Calculated properties

monoclinic ordered CdSe0.75Te0.25 [Cm, no. 8] by r2SCAN → hole mass (harmonic mean over directions) 0.260 m_e
Cu4Si2SeS5 [Cm] by PBEsol → hole mass (harmonic mean over directions) 0.691 m_e, energy of mixing from Cu2SiS3 and Cu2SiSe3 in the Cmc21 structure 1.344 meV/atom
monoclinic ordered Tl2Cd0.5Hg0.5Se2 [P2/m, no. 10] by GLLB-SC → hole mass (harmonic mean over directions) 1.450 m_e
hexagonal Ca9TeSe2C9 [P-62m, no. 189] by MGGAC → hole mass (harmonic mean over directions) 0.663 m_e, median energy of the optical transitions 6.048 eV
monoclinic Ga6Te2Se3S [Cm, no. 8], 2D sheet, 2L by r2SCAN+D3(BJ) → hole mass (harmonic mean over directions) 0.522 m_e
trigonal Ca2CdI6 [P-31m, no. 162], 2D sheet, 2L by rVV10 (remark: doubtful) → hole mass (harmonic mean over directions) 0.588 m_e
monoclinic CaBiBS4 [C2/m, no. 12], 2D sheet, 1 monolayer by rVV10 (remark: doubtful) → hole mass (harmonic mean over directions) 0.580 m_e
Cd2HgS2Se [Imm2] by mBEEF → hole mass (harmonic mean over directions) 0.248 m_e
rhombohedral NaLi2Rh3S6 [R-3, no. 148] by PBEsol → hole mass (harmonic mean over directions) 1.247 m_e, shear modulus (Hill average) 37.53 GPa, Young's modulus (Hill average) 96.34 GPa, highest zone-centre vibration of the computed cell 360.1 cm⁻¹, energy of mixing from LiRhS2 and NaRhS2 in the P-3m1 structure 16.58 meV/atom, Poisson's ratio (Hill average) 0.283
rhombohedral CoI3 [R-3, no. 148] by r2SCAN → hole mass (harmonic mean over directions) 0.758 m_e
monoclinic MgGa2Te4 [C2, no. 5] by r2SCAN → hole mass (harmonic mean over directions) 0.340 m_e
La2HFCl4 [C2/m] by r2SCAN+D3(BJ) (remark: doubtful) → hole mass (harmonic mean over directions) 3.434 m_e